crystal  system  method  remark  dissociation energy (T = 0 K) [eV]
dissociation of gaseous WO2I⁺ into WO2 and I⁺  -  ωB97M-V//ωB97X-D3(BJ)  not checked against measurements; includes a large, rough spin-orbit shift; spin-contaminated  4.43
gas-phase dissociation ReO2(NMe2)⁺ → ReO2⁺ + NMe2  -  ωB97M-V//ωB97X-D3(BJ)  not checked against measurements; a ground state's spin is unsure  5.32
gas-phase dissociation IrCp(N2)⁻ → Ir(N2)⁻ + Cp  -  ωB97M-V//ωB97X-D3(BJ)  not checked against measurements; far from the other functionals; a ground state's spin is unsure  3.84
gas-phase formation of NH2⁻ from Ni(NH2)⁻ by loss of atomic Ni  -  ωB97M-V//ωB97X-D3(BJ)  not checked against measurements; the double hybrid and the other functionals disagree; a ground state's spin is unsure  2.86
gas-phase fragmentation of the AsOCl3⁻ anion to AsCl3⁻ and atomic oxygen  -  ωB97M-V//ωB97X-D3(BJ)  not checked against measurements  3.92
gas-phase dissociation AlH2(NMe2)⁺ → AlH(NMe2)⁺ + H  -  ωB97M-V//ωB97X-D3(BJ)  not checked against measurements  2.15
the gas-phase dissociation CoCp(CO)(N2)⁺ → CoCp(N2)⁺ + CO  -  ωB97M-V//ωB97X-D3(BJ)  not checked against measurements; far from the other functionals; the double hybrid and the other functionals disagree  1.21
gas-phase dissociation Sn(OtBu)2⁺ → Sn(OtBu)⁺ + OtBu  -  ωB97M-V//ωB97X-D3(BJ)  not checked against measurements  1.36
gas-phase dissociation Ni(C2Me2)(CO)3⁻ (in loosely held pieces) → Ni(CO)3⁻ + MeC≡CMe  C2Me2: 2-butyne  ωB97M-V//ωB97X-D3(BJ)  not checked against measurements  0.11
gas-phase dissociation Re(NMe2)⁻ → Re + NMe2⁻  -  ωB97M-V//ωB97X-D3(BJ)  not checked against measurements  2.35
the gas-phase dissociation AsH(iPr)⁻ → AsH + iPr⁻  -  ωB97M-V//ωB97X-D3(BJ)  not checked against measurements  3.61
NH2⁻ loss from HfCl3(NH2)⁻ to form HfCl3 in the gas phase  -  ωB97M-V//ωB97X-D3(BJ)  not checked against measurements  4.67